1. NH4I [Imm2, no. 44], on the lattice of NH4At: DFT-r2SCAN average nearest-neighbor distance 1.286 angstrom, mean bond length between the I site and its 4 nearest neighbours 2.738 angstrom
2. Fe2PbI6 [C2/m, no. 12], on the lattice of PbMn2I6: r2SCAN+rVV10 average nearest-neighbor distance 2.872 angstrom, mean bond length between the Fe site and its 6 nearest neighbours 2.869 angstrom
3. MgGeZn3O5 [Imm2, no. 44], on the lattice of MgCdZn3O5: DFT-r2SCAN average nearest-neighbor distance 1.994 angstrom, mean bond length between the Ge site and its 4 nearest neighbours 2.186 angstrom
4. ordered Mg0.6Hg0.4O [Immm, no. 71]: DFT-r2SCAN (remark: doubtful: two programs disagree under PBEsol) average nearest-neighbor distance 2.101 angstrom, cell length b 4.172 angstrom, c-axis lattice parameter 17.95 angstrom
5. Ti3S2Se3Te [P3m1], +3.6% shear strain between [11-20] and [1-100]: r2SCAN+rVV10 average nearest-neighbor distance 2.500 angstrom, smallest first-neighbour distance of titanium 2.412 angstrom, distance from titanium to the furthest atom in its first coordination sphere 2.790 angstrom
6. Ga2AlBN4 [P-42m], +2.25% shear strain between [100] and [001]: DFT-r2SCAN average nearest-neighbor distance 1.743 angstrom, smallest first-neighbour distance of boron 1.634 angstrom, distance from boron to the furthest atom in its first coordination sphere 1.658 angstrom
7. ordered In0.25Al0.75Bi [Cm, no. 8], on the lattice of InAl3Sb4: DFT-r2SCAN average nearest-neighbor distance 2.688 angstrom, mean bond length between the Bi site and its 4 nearest neighbours 2.716 angstrom
8. Sr2PdAuN [P4/mmm], on the lattice of Sr2PdCuN: DFT-PBEsol average nearest-neighbor distance 2.419 angstrom, mean bond length between the Au site and its 2 nearest neighbours 1.829 angstrom
9. TiMo3S5Se3 [P3m1], on the lattice of TiSn3S5Se3: rVV10 average nearest-neighbor distance 2.559 angstrom, mean bond length between the Mo site and its 6 nearest neighbours 2.565 angstrom
10. MgCaCs2Sb2 [P-4m2, no. 115], on the lattice of Cs2CaMgBi2: DFT-r2SCAN average nearest-neighbor distance 3.414 angstrom, mean bond length between the Sb site and its 4 nearest neighbours 3.098 angstrom
11. Au2SrBa4S7O [Cm, no. 8], +3% biaxial strain in the (100) plane, other dimensions held: DFT-HSE06 average nearest-neighbor distance 2.503 angstrom, smallest first-neighbour distance of barium 2.500 angstrom, distance from barium to the furthest atom in its first coordination sphere 4.004 angstrom
12. Al2Ir2La [I4/mmm, no. 139], on the lattice of LaIr2Ga2: DFT-r2SCAN average nearest-neighbor distance 2.622 angstrom, mean bond length between the Al site and its 5 nearest neighbours 2.508 angstrom